First-principles data

ZnGaSnSb₃ (Imm2), (0 1 0)-oriented surface, film thickness 8.9 Å by DFT-LDA -> electron affinity 4.46 eV
La₅In₃ (I4/mcm), (1 0 1)-oriented surface, film thickness 5.5 Å by PET-MAD-S 1.6 (machine-learned potential) -> surface energy 0.83 J/m²
KAcSeTe (R3m), (112̄0)-oriented surface, film thickness 7.0 Å by HSE -> mean distance to the nearest neighbour 3.143 Å, distance between the film's outermost nuclei 5.035 Å, shortest distance between two atoms 2.934 Å
Al₃N₂As (P6₃mc), neutral hydrogen interstitial, 48-atom simulation cell by rev-vdW-DF2 -> density of states within about 0.4 eV of the Fermi level 0.082 states/eV per atom
Ti₂RuNiSb₂ (I4̄2d), (1 1 0)-oriented surface, film thickness 6.3 Å by HISS -> computed smallest direct gap 0.698 eV
Ca₂ZnO₃ (Cmc2₁) by GGA-PBEsol -> volume 14.5 Å³ per atom
Ba2SrAl2As4 (C2/m), (010) surface, 4.2 Å film by HSE -> ionization potential 3.74 eV
SrPb4Se5 (Immm), (010) surface, 9.2 Å film by GGA-PBEsol -> ionization potential 4.46 eV
ZrTiMo₂C₄ (P1̄) by optPBE-vdW -> density of states within about 0.4 eV of the Fermi level 0.349 states/eV per atom
thorium nitride chloride (P4/nmm), (1 0 1)-oriented surface, film thickness 10.5 Å by r2SCAN+D3(BJ)-ATM -> electron affinity 1.40 eV
TaRh₂ (I4₁/amd), (0 0 1)-oriented surface, film thickness 6.0 Å by r2SCAN+SOC -> work function 4.80 eV
rubidium tellurate (I4/mmm), neutral vacancy on the rubidium sublattice, 35-atom simulation cell by MS-B86bl -> net spin moment of the cell 1 μB, largest spin moment on one atom 0.058 μB
Fe₂Pd₈Sb (C2/m), (1 0 0)-oriented surface, film thickness 13.3 Å by GGA-PBEsol -> mean distance to the nearest neighbour 2.573 Å, distance between the film's outermost nuclei 12.01 Å, shortest distance between two atoms 2.467 Å
Al₃As₂Sb (Pmn2₁), beryllium-on-aluminum substitution (next to 4 As), 1 in every 12 substituted by optB88-vdW (remark: doubtful: it includes the strain energy of another functional's geometry) -> substitution energy 1.13 eV
Ti₂Si₃C₅ (I4̄m2), hafnium-on-titanium substitution, 1 in every 10 substituted by MACE-MPA-0 (machine-learned potential) -> substitution energy -0.01 eV
Mg₄HfZrFe₂Rh₈ (I4/mmm) by GGA-PBEsol -> density 9.160 g/cm³, mean distance to the nearest neighbour 2.655 Å, lattice constant a 6.167 Å, lattice constant c 12.41 Å, mean distance from Zr to its 8 nearest neighbours 2.721 Å, mean distance from Hf to its 8 nearest neighbours 2.713 Å
Ba₃SiO (I4/mcm) by DFT-LDA (remark: doubtful: it includes the strain energy of another functional's geometry) -> energy of formation -1.34 eV per atom
Pb3SSeTe (P21/m), (110) surface, 7.7 Å film by mBEEF -> ionization potential 5.00 eV
Sc₂Se (Pnma), (1 0 0)-oriented surface, film thickness 3.6 Å by HSE12 (remark: doubtful: it includes the strain energy of another functional's geometry) -> surface energy 0.90 J/m²
chalcopyrite CuAlS2 (I-42d), As substituting for Cu, 1 in 10 by BEEF-vdW (remark: doubtful: it includes the strain energy of another functional's geometry) -> substitution energy 2.84 eV
AgCdAlTe₃ (Cm), (0 1 0)-oriented surface, film thickness 6.6 Å by HISS+SOC -> ionization potential 5.89 eV
AsSeCl (P3m1) by DFT-LDA -> mean electron mass 0.26 electron masses
NbMoS₂Se₂, phosphorus-on-sulfur substitution (next to 1 Mo and 2 Nb) in a sheet, 1 in every 12 substituted by r²SCAN -> density of states within about 0.4 eV of the Fermi level 0.460 states/eV per atom
CaRhN (P4₂/mmc), neutral carbon interstitial, 24-atom simulation cell by vdW-DF3-opt1 -> density of states within about 0.4 eV of the Fermi level 0.422 states/eV per atom